{"formula": "hydroxylated α-cristobalite SiO2(101) with 4.9 single silanols per nm²", "case": "reaction O-Mo(NtBu)2(NMe2)* + H2O + H2O → O-Mo(NtBu)2(OH)* + HNMe2 + H2O (co-reactant's ligand exchange; following O-H* + Mo(NtBu)2(NMe2)2 → O-Mo(NtBu)2(NMe2)* + HNMe2; the grafted Mo is bonded to one O of the surface), 1.63 nm² cell", "xc": "r²SCAN+rVV10", "remark": "not checked against measurements", "co-adsorption energy of both molecules before reaction (negative if bound) [eV]": -0.82, "reaction energy (from the separated reactants to the separated products) [eV]": 0.21, "reaction energy (from the separated reactants to the separated products, at the best site found) [eV]": -0.04, "reaction energy (from the separated reactants to the adsorbed products, before desorption) [eV]": -1.49, "desorption energy of both gaseous products [eV]": 1.70}